[MVS] LaCmBr3Cl3 (P-6, No. 174), under uniaxial strain of +1.5% in the [11-20] direction: largest spin moment on one atom = 6.578 μB
[PBEsol] MnO6SeSr (P312, No. 149), fixed SrMnSO6 cell: largest spin moment on one atom = 2.576 μB, magnetocrystalline anisotropy (positive for an easy axis) = 0.005 meV/atom, magnetocrystalline anisotropy per volume (positive for an easy axis) = 0.063 MJ/m³, orbital moment of the most magnetic element = -0.018 μB